{"compound": "a bilayer of GaSe-type GaInS2 (S-In-Ga-S from the bottom) on GaSe-type GaInS2 (S-Ga-In-S from the bottom) sliding from AbbA BccB to AbbA CaaC stacking", "system": "sites lettered from the bottom, anions in capitals", "method": "optB86b-vdW", "remark": "the same calculation in r2SCAN+rVV10 missed its lab check", "domain wall (DW) width (shear type, Frenkel-Kontorova estimate) [nm]": 3.85}
{"compound": "In adatom on bare TaC(100)", "method": "r²SCAN+rVV10", "remark": "this method missed its lab check on barriers", "activation energy for adatom hopping along the easiest direction [eV]": 0.191}